When Be3H4Cl2 (space group #1) is calculated with HSE06 hybrid DFT, the formation enthalpy is -0.5 eV per atom.

We ran r2SCAN meta-GGA on cubic perovskite CsEuCl3 and found that its volumetric mass density is 3.64 g/cm3, its energy above the lowest-energy combination of other phases is 11 meV/atom and its cohesive energy (E_coh) is 3.92 eV per atom.

We ran rev-vdW-DF2 on Lu4N2Se3 (space group #12) and found that its calculated band gap is 1.4 eV.

We ran DFT (PBE) on Nb5SiB3 (space group #140) and found that its volumetric mass density is 7.15 g/cm3, its energy above the lowest-energy combination of other phases is 353 meV/atom, its cohesive energy (E_coh) is 6.87 eV per atom and its DOS at the Fermi level is 0.62 per eV per atom.